Relaxed structures from a DFT study of an N vacancy near the interface of Al2O3 on GaN(0001)

They can include metastable forms and reference structures, such as a clean host or a free molecule. Learned potentials proposed many of the starting structures, and made any amorphous part.

A reaction's end (Al52Ga75H5N74O79, charge +2), relaxed in r2SCAN:
285
Lattice="11.4785 0 0 -0.4415 11.47 0 -0.3313 -0.3754 23.6772" pbc="T T T"
N 2.473 3.988 0.021
N 0.784 10.085 0.036
N 8.732 2.45 0.079
N 10.929 4.786 0.106
N 7.842 5.497 0.07
N 6.533 0.163 0.23
N 0.312 1.688 0.188
N 4.731 6.244 0.16
N 1.675 7.064 0.243
N 6.956 8.541 0.157
N 3.899 9.359 0.186
Ga 7.322 3.716 0.328
N 10.029 7.822 0.298
N 9.143 10.891 0.28
Ga 4.234 4.434 0.574
Ga 5.145 1.448 0.677
Ga 2.138 2.179 0.672
Ga 2.534 10.619 0.736
Ga 8.29 0.725 0.843
Ga 10.462 3.018 0.759
Ga 1.201 5.25 0.761
Ga 9.568 5.999 0.804
Ga 6.536 6.753 0.768
Ga 3.47 7.572 0.806
Ga 0.33 8.358 0.827
Ga 5.661 9.817 0.823
Ga 10.957 11.332 0.789
Ga 8.678 9.084 0.883
H 5.291 4.951 2.224
N 5.219 1.446 2.669
N 2.13 2.229 2.653
N 10.47 2.988 2.715
N 4.487 4.498 2.682
N 1.244 5.274 2.715
N 6.523 6.749 2.745
N 2.543 10.644 2.703
N 10.958 11.389 2.732
N 8.284 0.724 2.772
N 9.594 5.999 2.757
N 3.426 7.582 2.752
N 0.346 8.335 2.763
N 8.723 9.103 2.806
N 5.653 9.84 2.761
Ga 6.522 0.161 3.38
Ga 3.444 0.951 3.352
Ga 0.347 1.703 3.36
Ga 8.71 2.5 3.418
Ga 5.807 3.142 3.398
Ga 2.492 3.975 3.367
Ga 10.944 4.754 3.394
Ga 7.849 5.491 3.422
Ga 1.661 7.062 3.4
Ga 10.054 7.813 3.4
Ga 6.974 8.575 3.42
Ga 3.862 9.387 3.38
Ga 0.797 10.122 3.404
Ga 9.189 10.899 3.405
Ga 4.749 6.419 3.477
N 6.531 0.177 5.319
N 3.438 0.943 5.299
N 0.362 1.704 5.307
N 5.674 3.219 5.319
N 2.576 3.996 5.286
N 10.962 4.751 5.335
N 7.858 5.511 5.342
N 1.671 7.048 5.338
N 10.067 7.808 5.339
N 3.873 9.362 5.324
N 0.79 10.111 5.341
N 9.193 10.887 5.343
N 8.752 2.473 5.35
N 4.766 6.308 5.364
N 6.976 8.585 5.351
Ga 4.339 4.499 5.946
Ga -0.078 -0.079 6.001
Ga 8.297 0.673 5.987
Ga 5.198 1.431 5.973
Ga 2.12 2.203 5.979
Ga 10.531 2.968 5.998
Ga 7.43 3.735 6.011
Ga 1.241 5.271 5.998
Ga 9.636 6.028 5.989
Ga 6.551 6.808 5.995
Ga 3.42 7.59 5.993
Ga 0.348 8.329 5.998
Ga 8.757 9.097 5.989
Ga 5.641 9.867 5.978
Ga 2.548 10.634 5.985
N -0.065 -0.092 7.946
N 8.302 0.669 7.925
N 5.185 1.449 7.903
N 2.108 2.206 7.926
N 10.53 2.953 7.944
N 7.427 3.739 7.933
N 4.327 4.51 7.872
N 9.62 6.021 7.924
N 6.555 6.815 7.915
N 3.431 7.578 7.918
N 0.355 8.314 7.941
N 8.774 9.093 7.928
N 5.641 9.882 7.913
N 2.54 10.632 7.923
N 1.231 5.26 7.953
Ga 5.643 3.23 8.527
Ga 4.776 6.303 8.506
Ga 6.989 8.623 8.537
Ga 6.521 0.203 8.577
Ga 3.43 0.932 8.593
Ga 0.36 1.669 8.637
Ga 8.753 2.447 8.566
Ga 2.583 3.979 8.554
Ga 10.918 4.748 8.593
Ga 7.858 5.53 8.586
Ga 1.681 7.059 8.593
Ga 10.075 7.791 8.6
Ga 3.871 9.37 8.559
Ga 0.797 10.085 8.623
Ga 9.207 10.881 8.594
N 5.638 3.252 10.443
N 4.788 6.323 10.417
N 6.493 0.254 10.517
N 3.405 0.925 10.538
N 8.751 2.45 10.493
N 2.61 3.976 10.503
N 7.824 5.533 10.533
N 10.077 7.755 10.544
N 6.998 8.667 10.459
N 3.861 9.378 10.488
N 9.226 10.889 10.533
N 0.354 1.635 10.621
N 10.887 4.744 10.557
N 1.704 7.03 10.564
N 0.807 10.02 10.58
Ga 1.235 5.217 11.011
Ga 7.402 3.718 11.06
Ga 4.385 4.559 11.077
Ga 6.518 6.868 11.083
Ga 3.496 7.59 11.097
Ga 8.782 9.112 11.104
Ga 5.641 9.924 11.073
Ga 8.289 0.668 11.194
Ga 5.146 1.522 11.183
Ga 2.13 2.212 11.2
Ga 10.488 2.928 11.15
Ga 2.542 10.611 11.213
Ga 9.547 6.022 11.282
Ga 0.346 8.239 11.261
Ga -0.502 11.273 11.309
H 8.321 0.601 12.726
O 1.118 5.03 12.838
O 6.59 7.385 12.843
O 7.324 3.356 12.877
O 4.798 4.791 12.908
O 3.889 7.509 12.894
O 9.083 8.968 12.929
O 5.343 9.999 12.882
O 4.761 1.956 12.953
O 1.834 2.447 13.031
O 10.409 3.003 13.082
O 9.042 6.134 13.131
O -0.242 10.718 13.103
O 2.561 10.832 13.09
O 0.233 7.856 13.161
Al 5.611 3.318 13.739
Al 8.148 7.676 13.667
Al 0.526 3.589 13.788
Al 5.302 8.386 13.809
Al 8.743 2.899 13.882
Al 4.042 6.065 13.918
Al 0.854 6.384 13.935
Al 4.168 10.894 13.938
Al 10.58 9.206 14.074
Al 1.142 11.133 14.315
Al 2.872 2.39 14.487
O 8.666 1.335 14.761
O -0.276 5.239 14.827
O 2.441 6.195 14.76
Al 9.356 5.735 14.898
O 6.969 8.625 14.856
O 5.547 0.471 15
O 4.117 3.616 14.972
O 4.254 9.422 14.971
O 5.085 6.857 15.074
O 9.654 7.624 15.099
O 3.06 0.737 15.205
O 0.435 0.774 15.207
O 6.649 2.979 15.222
O 8.981 4.022 15.177
O 0.721 9.611 15.231
O 9.451 10.25 15.229
O 1.382 3.139 15.345
Al 10.159 0.506 15.38
Al 7.029 1.179 15.582
O 7.546 5.954 15.652
Al 7.961 9.648 15.938
Al 6.508 7.324 16.124
Al 7.462 4.231 16.26
Al 4.506 0.839 16.479
Al 2.44 6.504 16.499
Al 0.638 2.001 16.628
Al -0.131 5.096 16.625
O 7.251 11.097 16.56
Al 4.325 3.966 16.695
Al 4.084 9.166 16.657
O 10.333 1.479 16.844
O 0.754 6.554 16.873
O 2.615 8.217 16.862
Al 0.98 9.058 16.881
O 9.749 5.832 16.969
Al 9.62 7.618 16.995
O 7.975 8.283 17.087
O 6.14 1.449 17.202
O 3.801 2.37 17.245
O 5.903 4.544 17.323
O 3.205 5.202 17.425
O 5.34 8.066 17.356
O 10.768 8.896 17.434
O 0.056 3.598 17.513
O 3.982 10.76 17.461
O 8.486 3.829 17.765
Al 9.504 2.446 18.025
Al 7.119 0.358 18.068
O 1.525 1.422 18.146
O 1.557 9.845 18.473
Al 9.06 5.374 18.67
O 8.463 1.176 18.77
Al 3.211 2.285 18.895
O 9.687 7.228 19.019
Al 5.87 4.646 19.121
Al 5.069 7.682 19.06
Al 10.263 9.295 19.103
Al 1.526 -0.037 19.202
O 5.898 10.791 19.26
O -0.634 11.02 19.284
Al 0.281 3.47 19.37
O 2.123 3.668 19.411
Al 2.914 5.323 19.356
O 4.64 6.013 19.426
O 3.745 8.81 19.45
O 8.682 10.121 19.379
Al 4.084 10.65 19.351
O 10.528 2.202 19.487
O 10.676 4.958 19.48
O 1.655 6.638 19.459
O 3.387 0.599 19.605
O 4.796 3.275 19.622
Al 1.936 8.443 19.648
Al 9.855 0.486 19.656
O 7.505 5.219 19.666
Al -0.21 6.673 19.822
O 6.493 8.086 19.949
Al 7.106 9.681 19.864
O 0.105 8.511 20.088
O 1.568 -0.284 21.139
O 0.491 3.595 21.306
O 3.033 5.14 21.3
O 3.977 10.627 21.335
O 9.33 0.622 21.402
O 6.729 2.12 21.37
Al 5.202 2.936 21.421
O 5.795 4.757 21.545
Al 7.585 5.14 21.54
O 2.031 8.642 21.476
O 3.413 2.283 21.551
O 8.934 3.866 21.563
O 10.784 6.325 21.57
O 7.229 9.754 21.643
Al 3.16 0.451 21.658
O 8.008 6.901 21.736
Al 8.374 2.118 21.83
Al 2.205 3.628 21.77
O 4.827 7.64 21.759
O 10.016 9.253 21.759
Al 0.466 9.582 21.755
Al 10.587 4.528 21.884
Al 6.623 8.066 21.884
Al 4.471 5.901 21.951
Al 3.657 9.004 21.997
Al 9.619 7.521 22.144
Al 8.758 10.469 22.132
H -0.041 1.296 22.843
H 6.232 -0.248 22.885
H 1.345 6.731 22.899
N 5.216 2.827 23.641
N 3.082 0.507 23.65

A reaction's end (Al52Ga75H5N74O79, charge +2), relaxed in r2SCAN:
285
Lattice="11.4785 0 0 -0.4415 11.47 0 -0.3313 -0.3754 23.6772" pbc="T T T"
N 5.553 3.22 0.005
N 0.791 10.088 0.028
N 8.754 2.451 0.084
N 2.529 4 0.078
N 10.957 4.791 0.099
N 7.865 5.496 0.056
N 6.965 8.537 0.146
N 6.542 0.166 0.239
N 0.324 1.694 0.196
N 4.749 6.257 0.165
N 1.688 7.065 0.235
N 3.905 9.363 0.174
Ga 7.331 3.716 0.277
N 10.046 7.823 0.28
N 9.151 10.883 0.273
Ga 5.146 1.458 0.666
Ga 2.151 2.192 0.697
Ga 4.3 4.475 0.749
Ga 2.542 10.619 0.727
Ga 8.307 0.728 0.812
Ga 10.482 3.032 0.756
Ga 1.231 5.25 0.771
Ga 9.592 6.001 0.787
Ga 6.545 6.741 0.762
Ga 3.482 7.574 0.802
Ga 0.344 8.357 0.817
Ga 5.665 9.807 0.811
Ga 10.966 11.333 0.781
Ga 8.685 9.068 0.866
N 8.24 0.504 2.744
N 5.19 1.433 2.666
N 2.084 2.204 2.673
N 10.466 3.019 2.714
N 4.335 4.479 2.717
N 1.261 5.276 2.72
N 9.636 6.015 2.746
N 6.534 6.753 2.728
N 3.446 7.55 2.743
N 5.632 9.812 2.749
N 2.546 10.62 2.697
N 10.947 11.374 2.728
N 0.365 8.333 2.756
N 8.724 9.036 2.79
Ga 6.438 0.115 3.387
Ga 3.391 0.926 3.35
H 8.538 1.236 3.38
Ga 0.309 1.699 3.368
Ga 8.669 3.142 3.434
Ga 5.52 3.16 3.412
Ga 2.538 3.969 3.368
Ga 11.009 4.792 3.392
Ga 7.877 5.602 3.422
Ga 4.759 6.273 3.376
Ga 1.687 7.055 3.394
Ga 10.087 7.804 3.397
Ga 6.955 8.559 3.412
Ga 3.854 9.339 3.373
Ga 0.804 10.115 3.399
Ga 9.231 10.776 3.402
N 6.513 0.183 5.312
N 3.421 0.941 5.298
N 0.337 1.699 5.312
N 8.727 2.51 5.284
N 5.644 3.228 5.312
N 2.541 3.986 5.315
N 10.949 4.758 5.335
N 7.852 5.532 5.344
N 4.76 6.294 5.315
N 1.665 7.046 5.335
N 10.066 7.814 5.338
N 6.966 8.589 5.343
N 3.865 9.359 5.318
N 0.783 10.112 5.336
N 9.182 10.884 5.33
Ga 8.287 0.689 5.95
Ga 11.392 -0.082 6
Ga 5.177 1.432 5.974
Ga 2.098 2.203 5.983
Ga 10.518 2.971 5.99
Ga 7.394 3.754 6.008
Ga 4.299 4.518 5.952
Ga 1.232 5.27 6.004
Ga 9.632 6.038 5.996
Ga 6.517 6.813 5.981
Ga 3.428 7.574 5.965
Ga 0.351 8.328 5.997
Ga 8.744 9.092 5.99
Ga 5.63 9.865 5.975
Ga 2.541 10.629 5.983
N -0.075 -0.092 7.943
N 8.295 0.682 7.891
N 5.174 1.454 7.899
N 2.094 2.203 7.932
N 10.516 2.957 7.934
N 7.411 3.745 7.922
N 4.313 4.514 7.877
N 9.61 6.026 7.926
N 6.54 6.819 7.905
N 3.427 7.577 7.901
N 0.349 8.317 7.939
N 8.765 9.096 7.924
N 5.633 9.885 7.907
N 2.533 10.632 7.921
N 1.219 5.263 7.96
Ga 5.628 3.236 8.526
Ga 4.766 6.306 8.506
Ga 6.98 8.623 8.532
Ga 6.516 0.206 8.562
Ga 3.418 0.933 8.594
Ga 0.349 1.671 8.637
Ga 8.741 2.454 8.555
Ga 2.569 3.978 8.556
Ga 10.908 4.752 8.593
Ga 7.845 5.539 8.579
Ga 1.678 7.061 8.588
Ga 10.07 7.797 8.599
Ga 3.863 9.367 8.551
Ga 0.79 10.087 8.621
Ga 9.194 10.887 8.582
N 5.633 3.257 10.438
N 4.781 6.324 10.416
N 6.492 0.253 10.5
N 3.4 0.929 10.539
N 8.743 2.454 10.481
N 2.602 3.976 10.506
N 7.817 5.537 10.526
N 10.072 7.759 10.542
N 6.991 8.668 10.452
N 3.855 9.379 10.482
N 9.217 10.893 10.522
N 0.348 1.64 10.623
N 10.879 4.747 10.555
N 1.699 7.034 10.56
N 0.802 10.025 10.576
Ga 1.228 5.22 11.008
Ga 10.479 2.931 11.147
Ga 7.396 3.723 11.056
Ga 4.378 4.561 11.077
Ga 6.51 6.871 11.08
Ga 3.49 7.592 11.096
Ga 8.775 9.116 11.098
Ga 5.635 9.926 11.065
Ga 8.282 0.672 11.186
Ga 5.149 1.521 11.174
Ga 2.125 2.215 11.212
Ga 2.539 10.615 11.21
Ga 9.539 6.026 11.278
Ga 0.342 8.244 11.258
Ga -0.51 11.276 11.302
H 8.316 0.617 12.718
O 1.114 5.035 12.834
O 6.585 7.389 12.838
O 4.793 1.937 12.944
O 7.325 3.368 12.873
O 4.788 4.787 12.908
O 3.882 7.508 12.892
O 9.078 8.97 12.923
O 5.341 9.999 12.875
O 1.832 2.457 13.048
O 10.401 3.008 13.076
O 9.036 6.136 13.126
O -0.247 10.719 13.094
O 2.56 10.842 13.087
O 0.231 7.863 13.159
Al 5.609 3.312 13.734
Al 8.144 7.678 13.663
Al 0.511 3.6 13.789
Al 5.296 8.385 13.807
Al 8.737 2.899 13.88
Al 4.032 6.064 13.919
Al 0.849 6.388 13.931
Al 4.171 10.898 13.93
Al 10.575 9.208 14.067
Al 1.138 11.148 14.302
Al 2.841 2.407 14.526
O 8.664 1.334 14.758
O -0.283 5.241 14.816
O 2.43 6.202 14.764
Al 9.349 5.736 14.895
O 6.968 8.624 14.856
O 5.543 0.466 15.005
O 4.112 3.616 14.971
O 4.247 9.423 14.966
O 5.084 6.857 15.066
O 9.659 7.622 15.094
O 3.045 0.749 15.214
O 0.419 0.79 15.18
O 6.65 2.979 15.219
O 8.989 4.016 15.178
O 0.722 9.636 15.229
O 9.448 10.24 15.222
Al 10.147 0.495 15.375
O 1.352 3.157 15.368
Al 7.028 1.178 15.584
O 7.544 5.948 15.64
Al 7.961 9.643 15.944
Al 6.507 7.317 16.119
Al 7.472 4.225 16.265
Al 4.507 0.837 16.481
Al 2.424 6.49 16.51
Al 0.619 1.972 16.63
Al -0.15 5.049 16.613
O 7.262 11.1 16.564
Al 4.343 3.97 16.693
Al 4.073 9.158 16.652
O 10.33 1.411 16.869
O 0.757 6.465 16.928
O 2.589 8.215 16.857
Al 0.99 9.118 16.884
O 9.743 5.824 16.96
Al 9.632 7.611 16.994
O 7.982 8.273 17.085
O 6.144 1.446 17.202
O 3.811 2.373 17.24
O 5.921 4.541 17.324
O 5.334 8.062 17.349
O 3.238 5.212 17.417
O 10.786 8.89 17.429
O -0.035 3.544 17.515
O 3.978 10.755 17.456
O 8.498 3.821 17.767
Al 9.558 2.461 18.025
Al 7.141 0.375 18.073
O 1.528 1.414 18.132
O 1.57 9.865 18.476
Al 9.071 5.367 18.669
O 8.477 1.201 18.781
Al 3.221 2.295 18.889
O 9.703 7.221 19.01
Al 5.883 4.647 19.123
Al 5.073 7.68 19.056
Al 10.271 9.291 19.1
Al 1.531 -0.026 19.211
O 2.125 3.679 19.347
Al 4.09 10.658 19.345
O 5.906 10.803 19.256
O -0.625 11.013 19.289
Al 0.301 3.463 19.384
Al 2.928 5.318 19.356
O 4.654 6.011 19.423
O 3.754 8.816 19.444
O 8.686 10.121 19.365
O 10.554 2.191 19.514
O 10.694 4.949 19.484
O 1.681 6.642 19.468
O 3.394 0.612 19.604
O 4.809 3.276 19.625
Al 1.948 8.446 19.642
Al 9.864 0.485 19.651
O 7.52 5.214 19.669
Al -0.186 6.668 19.805
O 6.5 8.089 19.939
Al 7.11 9.686 19.855
O 0.118 8.509 20.075
O 1.575 -0.274 21.139
O 0.54 3.604 21.317
O 3.053 5.123 21.298
O 3.985 10.634 21.331
O 9.335 0.615 21.401
O 6.74 2.147 21.413
Al 5.202 2.954 21.43
O 5.809 4.762 21.55
Al 7.603 5.141 21.542
O 2.039 8.653 21.469
O 3.426 2.291 21.561
O 8.96 3.864 21.563
O 10.804 6.328 21.558
O 7.235 9.754 21.634
Al 3.168 0.459 21.659
O 8.022 6.905 21.724
O 4.832 7.637 21.75
O 10.028 9.253 21.743
Al 0.475 9.587 21.747
Al 8.399 2.121 21.822
Al 2.238 3.637 21.855
Al 10.618 4.532 21.875
Al 6.63 8.063 21.872
Al 4.477 5.895 21.969
Al 3.667 9.005 21.987
Al 9.636 7.519 22.126
Al 8.766 10.461 22.123
H 6.233 -0.248 22.894
H -0.027 1.305 22.851
H 1.353 6.726 22.891
N 3.085 0.511 23.652

A reaction's end (Al52Ga75H5N74O79, charge +2), relaxed in r2SCAN:
285
Lattice="11.4785 0 0 -0.4415 11.47 0 -0.3313 -0.3754 23.6772" pbc="T T T"
N 8.762 2.463 0.045
N 5.557 3.219 0.001
N 7.865 5.501 0.043
N 0.793 10.087 0.033
N 2.529 4.005 0.082
N 10.954 4.793 0.103
N 6.533 0.163 0.211
N 0.33 1.696 0.188
N 4.749 6.259 0.168
N 1.684 7.066 0.243
N 6.964 8.539 0.153
N 3.906 9.365 0.182
Ga 7.335 3.723 0.288
N 10.04 7.825 0.29
N 9.166 10.878 0.259
Ga 8.321 0.718 0.706
Ga 5.141 1.461 0.669
Ga 2.155 2.199 0.698
Ga 2.543 10.622 0.732
Ga 10.483 3.029 0.752
Ga 4.303 4.476 0.756
Ga 1.227 5.249 0.785
Ga 9.585 5.997 0.797
Ga 6.546 6.737 0.773
Ga 3.48 7.573 0.806
Ga 0.341 8.357 0.824
Ga 5.667 9.811 0.814
Ga 10.975 11.341 0.77
Ga 8.681 9.073 0.862
H 7.343 1.529 2.391
N 8.125 0.911 2.678
N 5.202 1.446 2.678
N 2.098 2.21 2.672
N 10.49 3.008 2.71
N 4.331 4.482 2.721
N 1.241 5.272 2.731
N 6.549 6.733 2.736
N 3.438 7.554 2.746
N 2.539 10.631 2.703
N 10.931 11.398 2.723
N 9.6 6.007 2.75
N 0.344 8.337 2.762
N 8.702 9.109 2.792
N 5.642 9.816 2.756
Ga 6.404 0.093 3.447
Ga 3.404 0.945 3.355
Ga 0.339 1.719 3.37
Ga 8.735 2.691 3.449
Ga 5.611 3.216 3.396
Ga 2.545 3.98 3.372
Ga 10.967 4.779 3.395
Ga 7.85 5.442 3.398
Ga 4.762 6.274 3.373
Ga 1.673 7.051 3.396
Ga 10.056 7.798 3.394
Ga 6.953 8.533 3.418
Ga 3.846 9.339 3.378
Ga 0.799 10.115 3.402
Ga 9.265 10.806 3.438
N 6.509 0.172 5.343
N 3.42 0.941 5.303
N 0.34 1.704 5.315
N 5.648 3.226 5.319
N 2.539 3.988 5.32
N 10.944 4.758 5.339
N 7.847 5.514 5.335
N 4.755 6.293 5.315
N 1.658 7.049 5.337
N 10.053 7.817 5.333
N 6.96 8.584 5.347
N 3.859 9.359 5.321
N 0.771 10.116 5.337
N 9.165 10.899 5.329
N 8.741 2.487 5.358
Ga -0.085 -0.069 6.009
Ga 8.277 0.694 5.982
Ga 5.171 1.444 5.982
Ga 2.101 2.208 5.989
Ga 10.523 2.979 6.013
Ga 7.403 3.75 6.009
Ga 4.304 4.512 5.951
Ga 1.226 5.27 6.003
Ga 9.616 6.031 5.986
Ga 6.522 6.794 5.972
Ga 3.423 7.569 5.965
Ga 0.34 8.327 5.995
Ga 8.732 9.087 5.992
Ga 5.622 9.849 5.993
Ga 2.537 10.631 5.986
N -0.082 -0.091 7.947
N 8.289 0.673 7.916
N 5.172 1.452 7.907
N 2.093 2.202 7.937
N 7.411 3.741 7.93
N 4.312 4.512 7.879
N 9.606 6.025 7.922
N 6.539 6.815 7.902
N 3.423 7.575 7.902
N 0.343 8.317 7.938
N 8.761 9.098 7.924
N 5.628 9.88 7.919
N 2.528 10.631 7.924
N 10.518 2.957 7.953
N 1.216 5.263 7.961
Ga 5.628 3.236 8.53
Ga 4.764 6.305 8.505
Ga 6.976 8.616 8.535
Ga 6.508 0.203 8.576
Ga 3.416 0.932 8.6
Ga 0.349 1.672 8.647
Ga 8.739 2.453 8.566
Ga 2.567 3.98 8.558
Ga 10.905 4.756 8.598
Ga 7.842 5.535 8.58
Ga 1.674 7.06 8.587
Ga 10.066 7.793 8.598
Ga 3.855 9.363 8.557
Ga 0.786 10.085 8.623
Ga 9.19 10.884 8.595
N 5.63 3.255 10.444
N 4.779 6.324 10.417
N 6.487 0.252 10.512
N 3.397 0.928 10.544
N 8.741 2.452 10.492
N 2.6 3.976 10.509
N 7.814 5.536 10.529
N 10.069 7.758 10.542
N 6.989 8.666 10.456
N 3.851 9.377 10.487
N 9.214 10.891 10.531
N 0.346 1.638 10.631
N 10.876 4.748 10.561
N 1.696 7.034 10.561
N 0.798 10.024 10.578
Ga 1.226 5.22 11.011
Ga 7.393 3.722 11.061
Ga 4.375 4.561 11.079
Ga 6.508 6.868 11.084
Ga 3.487 7.589 11.099
Ga 8.772 9.113 11.103
Ga 5.632 9.922 11.07
Ga 8.278 0.67 11.195
Ga 5.144 1.522 11.182
Ga 2.124 2.215 11.216
Ga 10.477 2.931 11.153
Ga 2.535 10.614 11.214
Ga 9.536 6.025 11.282
Ga 0.339 8.242 11.259
Ga -0.512 11.275 11.307
H 8.314 0.609 12.727
O 1.115 5.035 12.839
O 6.583 7.388 12.841
O 7.324 3.367 12.879
O 4.788 4.789 12.91
O 3.878 7.505 12.896
O 9.076 8.968 12.927
O 5.339 9.995 12.88
O 4.784 1.944 12.951
O 1.831 2.457 13.051
O 10.401 3.008 13.082
O 9.034 6.136 13.13
O -0.247 10.717 13.098
O 2.559 10.842 13.091
O 0.229 7.862 13.161
Al 5.608 3.317 13.739
Al 8.141 7.677 13.666
Al 0.513 3.599 13.794
Al 5.293 8.381 13.81
Al 8.737 2.901 13.885
Al 4.029 6.061 13.924
Al 0.847 6.389 13.934
Al 4.17 10.894 13.934
Al 10.575 9.207 14.07
Al 1.138 11.149 14.305
Al 2.846 2.408 14.525
O 8.664 1.336 14.763
O -0.285 5.242 14.821
O 2.427 6.203 14.769
Al 9.348 5.737 14.899
O 6.967 8.623 14.859
O 5.543 0.466 15.006
O 4.111 3.623 14.975
O 4.245 9.42 14.97
O 5.083 6.856 15.069
O 9.66 7.622 15.098
O 0.419 0.79 15.181
O 3.045 0.75 15.218
O 6.649 2.981 15.224
O 8.989 4.017 15.184
O 0.724 9.636 15.231
O 9.448 10.24 15.225
Al 10.147 0.495 15.378
O 1.355 3.157 15.372
Al 7.027 1.179 15.587
O 7.544 5.949 15.643
Al 7.959 9.644 15.946
Al 6.506 7.317 16.122
Al 7.471 4.226 16.27
Al 4.506 0.838 16.482
Al 2.422 6.489 16.515
Al 0.621 1.971 16.63
Al -0.154 5.049 16.618
O 7.261 11.1 16.567
Al 4.344 3.972 16.698
Al 4.073 9.158 16.656
O 10.333 1.406 16.873
O 0.756 6.463 16.935
O 2.589 8.214 16.863
Al 0.992 9.12 16.886
O 9.741 5.827 16.966
Al 9.632 7.614 16.994
O 7.983 8.276 17.089
O 6.143 1.448 17.204
O 3.812 2.374 17.241
O 5.921 4.543 17.329
O 3.239 5.213 17.421
O 5.335 8.063 17.351
O 10.788 8.891 17.43
O -0.043 3.541 17.516
O 3.979 10.756 17.458
O 8.498 3.823 17.772
Al 9.565 2.467 18.023
Al 7.142 0.379 18.075
O 1.531 1.414 18.133
O 1.574 9.867 18.477
Al 9.071 5.371 18.674
O 8.481 1.203 18.778
Al 3.22 2.298 18.89
O 9.706 7.23 19.016
Al 5.881 4.651 19.128
Al 5.074 7.682 19.058
Al 10.272 9.286 19.103
Al 1.533 -0.025 19.212
O 2.122 3.681 19.347
Al 4.091 10.66 19.346
O 5.908 10.806 19.258
O -0.623 11.012 19.288
Al 0.3 3.468 19.388
Al 2.93 5.319 19.359
O 4.653 6.015 19.426
O 3.757 8.819 19.446
O 8.69 10.121 19.378
O 10.556 2.194 19.517
O 10.697 4.956 19.482
O 1.684 6.644 19.472
Al 9.868 0.487 19.645
O 3.395 0.614 19.608
O 4.801 3.282 19.625
Al 1.952 8.448 19.643
O 7.518 5.224 19.67
Al -0.181 6.672 19.807
O 6.499 8.091 19.942
Al 7.109 9.686 19.856
O 0.125 8.512 20.077
O 1.576 -0.274 21.142
O 0.54 3.608 21.32
O 3.052 5.126 21.301
O 3.987 10.635 21.335
O 9.338 0.617 21.394
O 6.741 2.151 21.388
Al 5.203 2.956 21.429
O 8.965 3.879 21.548
O 5.808 4.765 21.547
Al 7.602 5.147 21.546
O 2.043 8.652 21.473
O 3.424 2.293 21.565
O 10.809 6.331 21.563
O 7.238 9.754 21.637
Al 3.168 0.462 21.659
O 8.024 6.912 21.725
O 10.037 9.247 21.745
Al 0.481 9.585 21.747
Al 8.402 2.137 21.794
O 4.833 7.64 21.755
Al 2.238 3.641 21.861
Al 10.62 4.537 21.881
Al 6.63 8.064 21.876
Al 4.477 5.897 21.973
Al 3.669 9.007 21.993
Al 9.637 7.517 22.134
Al 8.778 10.457 22.099
H -0.014 1.307 22.843
H 6.183 -0.263 22.866
H 1.347 6.723 22.899
N 3.085 0.512 23.655
